Calculated properties

formula, space group, functional, result
La6AsP2S3, "C2/m, no. 12", r²SCAN+rVV10, occupied As 4p band center relative to the Fermi level -2.50 eV; occupation n_3p per P atom 3.8; occupied P 3p band center relative to the Fermi level -2.59 eV; occupation n_3p per S atom 4.6; occupied S 3p band center relative to the Fermi level -4.43 eV
CrMn4Co10Ge5, "R-3m, no. 166", DFT (r2SCAN), product of resistivity and electron mean free path along the least favourable axis 38.9 ×10⁻¹⁶ Ω m²; transport spin polarization 95 %
LaCu3Co4O12, "Im-3, no. 204", r²SCAN+U, mean atomic volume 9.2 Å3/atom
CsLiCdBr4, "P2_1/m, no. 11", hybrid DFT (HSE06), theoretical minimum direct energy gap 4.19 eV; theoretical Eg (with SOC) 4.13 eV
Ru3Pt5, "P4/mmm, no. 123", DFT (r2SCAN), dNN(Ru–Pt) 2.70 Å; shortest Pt–Pt bond length 2.73 Å
Y3ScPd2, "Immm, no. 71", DFT (r2SCAN), lightness (L*) 75; redness (a*) 5; b* value 9; CIELAB chroma C* 10
FeCo2, "I4/mmm, no. 139", DFT (r2SCAN), logarithmic derivative of the magnetic moment with respect to volume 0.34; bulk modulus 205 GPa
La2PdN, "Cmcm, no. 63", DFT (r2SCAN), K0 85 GPa
LiCo(CO3)2·4H2O, Cc, r²SCAN+U+rVV10, magnitude of the Co quadrupole coupling constant 12.2 MHz; highest nuclear quadrupole resonance frequency of cobalt 2.49 MHz
BiHfGe2O8, "I-4m2, no. 119", DFT (r2SCAN), lightness (L*) 45; redness (a*) -1; b* value 3; CIELAB chroma C* 3
La2RhSn6, "Amm2, no. 38", DFT (r2SCAN), DOS at the Fermi level 0.44 per eV per atom
BaPd2Zn5, "Immm, no. 71", DFT (r2SCAN), product of resistivity and electron mean free path along the least favourable axis 18.3 ×10⁻¹⁶ Ω m²
La2RhRuO8, P-1, DFT (r2SCAN), highest spin moment in any atom-centred sphere 1.49 Bohr magnetons
scheelite-type hafnium germanate, -, DFT (r2SCAN), occupation n_5d per Hf atom 1.6; centroid of the occupied Hf 5d PDOS (E_VBM = 0) -3.45 eV; occupation n_4s per Ge atom 0.5; centroid of the occupied Ge 4s PDOS (E_VBM = 0) -7.21 eV; occupation n_4p per Ge atom 0.9; centroid of the occupied Ge 4p PDOS (E_VBM = 0) -4.36 eV
RbK2ScV2O8, "P-3m1, no. 164", DFT (r2SCAN), me* (∥ ab) 1.2 mₑ; electron effective mass me* along the c direction 3.6 mₑ
KBeCmF6, "P2_1/m, no. 11", DFT (r2SCAN), occupation n_3p per K atom 6.0; centroid of the occupied K 3p PDOS (E_VBM = 0) -11.40 eV; occupation number n_6d per Cm atom 0.9; centre of the filled Cm 6d band with respect to the valence band maximum -4.14 eV; occupation number n_5f per Cm atom 7.1; centre of the filled Cm 5f band with respect to the valence band maximum -0.19 eV